DFT results

Crystal	Case	Theory	Shortest Mo–O(carboxyl) bond length [angstrom]	Greatest interatomic distance between molybdenum and a carboxyl oxygen bonded to it [angstrom]	Shortest bond length from Mo to oxo [Å]	Longest bond length from Mo to oxo [Å]	Length of the shortest Mo–OH₂ bond [angstrom]	d_max(Mo–OH2) [angstrom]
[MoO₂(C₂O₄)(H₂O)₂](aq)	distorted octahedral, singlet, ligand bound by 2 carboxyl O; ligand, in any protonation state: oxalate	B3LYP-D4/C-PCM with no outer waters	1.998	2.127	1.687	1.698	2.129	2.296